formula, space group, case, theory, remark, D(E) averaged from about 0.2 eV below to about 0.2 eV above EF [states/eV per atom]
Ca2MgAu, P4/mmm, -, PBEsol, doubtful, 0.712
tetragonal Ti6C2O, "P42/mnm, tetragonal", "(001) face, 4.6 Å slab", PBEsol, -, 1.061
Hf2TaNbGe2, Immm, -, rev-vdW-DF2, -, 0.482
CaPt2AlSi, P4/nmm, "(100) surface, 16.5 Å film", PBEsol, -, 0.502
tetragonal IrRh8, "I4/mmm, tetragonal", "(001) face, 5.7 Å slab", LDA, -, 1.532
Ba3In2Bi4, C2/m, "(010) surface, 9.8 Å film", PBEsol, -, 0.512
La2Y3, R-3m, "(0001) surface, 14.5 Å film", PBEsol, -, 1.792
rhombohedral Ba2Pd6CuP, "R-3m, rhombohedral", "(10-10) face, 7.8 Å slab", PBEsol, -, 0.500